Calculated properties

bare cubic TaN(100), distorted, reaction HfI4 → HfI3* + I*, 1.54 nm² cell, gas at 10 Pa
functional: transition-state theory on rev-vdW-DF2//r²SCAN+rVV10
remark: this method missed its lab check on sticking probabilities; its electronic state is in doubt; the ideal slab's distortion is peculiar to this cell; the product is barely a minimum
log10 k_r (reverse reaction, k_r in s⁻¹) at 250 °C: 12.0